compound	symmetry	case	functional	remark	result
C2 Ca2 Ni1	No. 164	-	PET-OMat-S (machine-learned potential)	-	volume per atom 17.4 Å3/atom
cobalt arsenic sulfide (CoAsS)	No. 29	(010)-oriented surface, thickness t = 11.0 Å	r2SCAN+rVV10	-	γ_surf 1.67 J m-2
As2 Ga1 In5 P4	No. 115	Ge substitutional on P (next to 4 In), site fraction 1/8	r2SCAN+rVV10	-	substitution energy E_sub 1.55 eV
Cu8 Ti1	No. 139	Mn substitutional on Cu (next to 10 Cu and 2 Ti), site fraction 1/24	HSE06	doubtful	net spin magnetic moment per cell 0.482 Bohr magnetons
MgCd4S5	I-4m2	(100) surface, 8.2 Å film	rSCAN	doubtful: it includes the strain energy of another functional's geometry	γ_surf 0.49 J m-2
Bi1 In2 Sb1 Te6	-	two-dimensional crystal	TASK	doubtful	ionization potential 5.10 eV
Cd4 Mg2 Se3 Te3	No. 8	neutral Mg vacancy defect (next to 3 Se and 1 Te), 36-atom cell, μ_i = μ_i(pure element)	PET-OMAD-S (machine-learned potential)	-	defect formation enthalpy ΔH_f 3.65 eV
ordered In0.375Ga0.125Al0.5P	No. 156	Zn substitutional on Ga, site fraction 1/4	PBEsol	-	calculated width of the largest electronic gap close to E_F 1.091 eV; calculated gap between the highest occupied and lowest unoccupied levels 0.000 eV